[r²SCAN+rVV10] caesium nitrate (CsNO3) (space group R3m), (11-20) surface plane: surface formation energy = 0.3 J m-2
[r2SCAN] KBa3Zn3Al2Si18 (space group P23), (110) surface plane: surface formation energy = 0.9 J m-2
[r2SCAN] PtCu (space group P-6m2), (0001) surface: surface formation energy = 1.6 J m-2
[r2SCAN] Ni7RhAs7Se8S (space group P1), (100) surface plane, non-spin-polarized: surface formation energy = 0.4 J m-2
[r²SCAN+rVV10] Sc3RuBr4 (space group I4/m), (110) surface plane: surface formation energy = 0.1 J m-2
[r2SCAN] Mg2Ni3Pt (space group P63/mmc), (0001) surface: surface formation energy = 1.8 J m-2
[r2SCAN] TaW2Ge (space group P4/nmm), (001) surface plane: surface formation energy = 0.8 J m-2
[r2SCAN] Ti16N15 (space group P4/mmm), (001) surface plane: surface formation energy = 1.6 J m-2
[r²SCAN+U+rVV10] LiNiF6 (space group R-3), (01-15) surface plane: surface formation energy = 0.3 J m-2
[r2SCAN] RaPdSi (space group P213), (111) surface plane: surface formation energy = 0.9 J m-2
[r2SCAN] Ca3Lu2Ge5 (space group Pnma), (210) surface plane: surface formation energy = 0.9 J m-2
[r²SCAN+rVV10] Li2HfTe3 (space group C2/m), (021) surface plane (remark: perhaps lowered by a distortion): surface formation energy = 0.5 J m-2
[r2SCAN] Fe5CoGe6 (space group P2/m), (001) surface plane: surface formation energy = 1.3 J m-2
[r2SCAN] ordered Ba0.25Sr2.75Fe2O6 (space group C2/m), (001) surface plane: surface formation energy = 0.7 J m-2
[r2SCAN] Sr4Sc13Hf6In5C8O4 (space group I4/mmm), (001) surface plane: surface formation energy = 0.4 J m-2
[r2SCAN] La2CuAl3 (space group P6/mmm), (0001) surface plane: surface formation energy = 1.1 J m-2